{"formula": "orthorhombic KTl", "sg": "Cmce, no. 64", "case": "neutral O(i), Tl-rich limit, 24-atom supercell", "xc": "HSE06", "remark": "doubtful: it includes the strain energy of another functional's geometry", "formation energy [eV]": -2.1}
{"formula": "cubic Mo6PtGa", "sg": "Pm-3, no. 200", "case": "neutral V(Pt), supercell size: 32 atoms", "xc": "WC", "density of states within about 0.4 eV of the Fermi level [states/eV per atom]": 0.782}